Calculated properties

compound, symmetry, case, method, remark, result
vitreous HfSiO4, -, "reaction Si-O + NH3 → Si-NH2 + H-O of one molecule with one Si-O bond, a single Si–O bond of 1.59 Å picked for a low-lying TS, where the attacked Si has 4 O neighbours and the leaving O has 1 Si and 1 Hf, inclined at 117° to the bond, at the TS", r²SCAN+rVV10, a learned potential made the glass; other bonds change too; the attacked bond doesn't fully break, net Bader charge of the silicon atom under attack 3.22 e; QTAIM charge of the leaving O atom -1.45 e; net atomic charge of the molecule's N from Bader analysis -1.46 e; Bader charge of the transferred hydrogen 0.69 e
"Ge(100)(2×1) with 0.5 ML OH and 0.5 ML H paired on each dimer, with OH confined to one side of the row", -, "Cl atom (bonded to Ge of the surface; accepting an H bond from O) of reacted HCl (split into Cl (on Ge) and H2O (with OH from the slab, with no bond to the surface)), surface coverage 0.78 nm⁻²", PBEsol ΔSCF on r²SCAN+rVV10 geometries, other products may be lower, binding energy Eb of the chlorine 2p3/2 level with respect to the vacuum level of the surface without adsorbates (calibrated to one measured line) 203.52 eV
reaction Ru(CH2CHCHCH2)(PhEt)* → Ru(PhEt)* + CH2CHCHCH2* on Ru(0001) precovered with 7.5 O per nm², -, "1.59 nm² cell, PhEt: ethylbenzene", harmonic transition-state theory on optB88-vdW//rev-vdW-DF2, "the same calculation in rev-vdW-DF2 missed its lab check on clean surfaces' barriers; the barrier may be far too high, as the path may not begin at the reactant's lowest pose; DFT didn't follow the whole path; the saddle is mainly another motion than the bond's breaking; may be too fast, as any rise to the separated fragments isn't counted", log10 of the unblocked reaction probability per gas-surface encounter at 300 °C (no blocking by the layer) -0.9
"Si–O bond scission in SiH2(GeH3)-OH, a molecular model of SiGe, via acidic hydrolysis with H3O⁺ in water", -, "explicit solvation by 3 further H2O, 1 mol dm⁻³ etchant, by an associative mechanism", DLPNO-CCSD(T)/CBS//B3LYP-D4 plus ωB97M-V/SMD solvation, "this method missed its lab check; the change with temperature is unreliable; probably too high, as the hydronium must stay beside the bond", base-10 logarithm of the per-bond Eyring rate in s⁻¹ at 80 °C and an etchant concentration of 1 mol L⁻¹ 3.7; base-10 logarithm of the per-bond Eyring rate in s⁻¹ at 160 °C and an etchant concentration of 1 mol L⁻¹ 3.9
bixbyite In2O3, Ia-3, "vacancy of In next to a vacancy of O, on the In site with 6 O neighbours at a mean 2.19 Å, net spin 2 μB at charge +3 and 1 μB at charge +2", r2SCAN meta-GGA, the same atoms are lower as another defect; one charge would lose its carrier to a band, mass-weighted displacement ΔQ between charge states +3 and +2 2.17 amu^½ Å; maximum atomic displacement between charge states +3 and +2 0.11 Å
amorphous In-Ga-Zn-O (In:Ga:Zn = 1:4:1), -, "O atom (bonded to 2 Ga and 1 Zn; to 3 Ga and 1 Zn without the defect; 2.74 Å from the defect) at interstitial H (charge +1; as a hydroxyl; nearest metals Ga at 2.3 Å, Zn at 2.4 Å, Zn at 2.4 Å, Ga at 2.7 Å and Ga at 3.0 Å)", r2SCAN meta-GGA, "not checked against measurements; a learned potential made the glass; without the cell's charged background, about 0.2 eV higher per unit of positive charge; with the core hole its sign may differ", "ΔEB(O 1s, initial state) with respect to the pristine-film O average 0.18 eV; O 1s binding energy shift without final-state effects, relative to the same atom in the absence of the defect -0.16 eV"
bare β-Ga2O3(010), -, "surface Ga atom (bonded to 3 O, and to Cl of the adsorbate; level with the adsorbate-free surface's top heavy atom; one of 2 alike) beside intact adsorbed HfCl4, coverage 0.73 per nm²", r²SCAN ΔSCF on r²SCAN+rVV10 geometries, "its lab check passed, but had no case like this; the surface is metastable, as it has a lower form; at best metastable, as a reacted form is lower; a bond of the surface opens", Ga 2p3/2 binding energy shift relative to the substrate peak 0.73 eV; initial-state contribution to the Ga 2p3/2 core-level shift relative to the substrate peak 0.83 eV; ΔBE_final(Ga 2p3/2) vs. substrate peak -0.10 eV
reaction 2 NiCp2(g) + 3/2 [AlCl3]2(g) + 13/2 H2(g) → Ni2Al3(s) + 4 CpH(g) + 9 HCl(g), -, -, ωB97M-V with measured sublimation enthalpies and rev-vdW-DF2's formation energy of the solid, this method missed its lab check, reaction enthalpy at 298 K 6.83 eV
gas-phase proton-transfer reaction RhClF5 + HCl → RhCl2F4 + HF, -, -, PBE0-D3(BJ)//ωB97X-D3(BJ), the same calculation in ωB97M-V missed its lab check on activation energies, enthalpy of activation at 298 K relative to the separated reactants on the quartet path -31.2 kJ mol⁻¹
quartz (SiO2), P3221, "pair made of O-site C and a Cu interstitial, spin magnetic moments of 1 and 0 μB in charge states 0 and -1, respectively, metastable in charge state -1", HSE06 hybrid DFT, -, (-1/0) thermodynamic transition level above the valence band edge 5.55 eV; (-1/0) thermodynamic transition level below the conduction band edge 2.27 eV
Ti, P63/mmc, "Cl_i migration, slowest direction, parallel to [001]", PBEsol + harmonic transition-state theory on rescaled r²SCAN geometries and vibrations, not checked against measurements, log10 of the diffusion coefficient in m²/s at 100 °C -25.3; log10 of the diffusion coefficient in m²/s at 400 °C -16.6; log10 of the diffusion coefficient in m²/s at 800 °C -12.5; activation energy for diffusion from the Arrhenius slope at 400 °C 1.45 eV; common logarithm of the diffusion frequency factor D₀ in m²/s at 400 °C -5.7
interfacial diffusion of Ag at the Cu(111)/Ru(0001) coincidence interface, -, "13:12 coincidence cell, rotation angle 16.1°, Ru strained by -2.7% and -2.7%", r2SCAN meta-GGA, this method missed its lab check; an idealized interface, diffusion barrier of the Ag_CuV_Cu pair along [-101] 0.87 eV; diffusion barrier of the Ag_CuV_Cu pair along [1-21] 0.87 eV
alpha-GaN, -, "pair made of Ga-site Li and N-site O, charge 0, spin 1/2, about Cs symmetry, nucleus: O with 3 Ga at 1.95 to 1.97 Å and 1 Li at 2.01 Å, part of the defect, 3.49 Å from the atom with the most spin", PBEsol on HSE06 geometries, -, ¹⁷O isotropic hyperfine coupling constant 0.37 MHz; ¹⁷O anisotropic hfi parameter (A∥ − a)/2 -0.66 MHz; ¹⁷O quadrupole coupling constant 4.26 MHz; Voronoi spin population of the atom 0.003 electrons
O vacancy occupied by a single H atom in amorphous In-Mg-Zn-O (In:Mg:Zn = 3:1:2), -, "q = +1, H–Zn = 1.66 Å, H–In = 2.32 Å, nearest O at 2.87 Å from H", r2SCAN meta-GGA, a learned potential made the glass; this method's wavenumbers just missed their lab check, highest H vibrational frequency in the harmonic approximation 1329 cm⁻¹; Bader charge of H -0.49 e
a-GaZnO (Ga:Zn = 5:1), -, "O vacancy with two H 2.3 and 2.4 Å away (charge +1; as H2; the missing O was bonded to 3 Ga; the metals nearest to the vacant site are Ga at 1.7 Å, Ga at 2.6 Å, Ga at 2.8 Å, Ga at 2.9 Å and Ga at 3.4 Å)", HSE06 hybrid DFT, not checked against measurements; a learned potential made the glass, ΔE vs. the mean of the q+1 and q−1 charge states (state q never stable if ΔE > 0) 1.34 eV
As DB (backed by 2 Ga) near the Al2O3/GaAs(001) interface (As-terminated GaAs), -, "0.7 Å into the GaAs from interface 1, the upper As-terminated (001) face of GaAs against Al2O3, total charge 0, reaction: among the atoms of As-H + HF, a step that breaks As-H and F-H and forms As-As and H-H", RPBE, "one path at one site in one model; the start was held apart, and is no minimum; not checked against measurements", ΔE_rxn -1.50 eV